First-principles data

| Crystal | Space group | System | Theory | Remark | Result |
|---|---|---|---|---|---|
| an extra Al atom in amorphous GeS2 | - | mean over cells' lowest sites | HSE06 on r2SCAN geometries | not checked against measurements; a learned potential made the glass; the guest binds to a flaw of the glass in some cells; a charge between them is left out, as it didn't stay on the guest; inside a band | transition level above valence band (+3/+1) -0.34 eV |
| β-Si3N4 | P63/m | vacancy of Si next to interstitial H, net spin 0 μB at charge +1 and 1 μB at charge 0, in a metastable form at charge 0 | HISS | the same atoms are lower as another defect; this method missed its lab check | transition level above valence band (+1/0) 2.04 eV; transition level below conduction band (+1/0) 4.58 eV |
| orthorhombic Sb2Se3 | Pnma | interstitial P | r2SCAN+rVV10 with HSE06 band edges | a lower state may be missing | transition level above valence band (+3/-1) 0.71 eV; transition level below conduction band (+3/-1) 0.70 eV |
| Al₂MgO₄ spinel | - | Pt dopant on a Mg site | r2SCAN with HSE06 band edges | spin-orbit coupling matters here, and is left out; less sure for a partly filled d or f shell; the host's gap may be too narrow | transition level above valence band (+2/+1) 1.20 eV; transition level below conduction band (+2/+1) 5.98 eV; transition level above valence band (+1/0) 3.11 eV; transition level below conduction band (+1/0) 4.07 eV; transition level above valence band (0/-1) 4.55 eV; transition level below conduction band (0/-1) 2.63 eV |